Calculated properties

Task: estimate the r²SCAN-L result for ScVO3 [R3c, #161] (remark: doubtful: it includes the strain energy of another functional's geometry).
Answer: energy of mixing from V2O3 and Sc2O3 in the R-3c structure 19.19 meV/atom